Formula & Space group & Method & Energy of mixing ΔE$_{mix}$ (reference states: Cu$_{2}$HgGeS$_{4}$ and Ag$_{2}$HgGeS$_{4}$, both in space group I-42m) [meV/atom] \\
\hline
CuAgHgGeS$_{4}$ & I-4 & PBEsol+D3(BJ) & -1.000 \\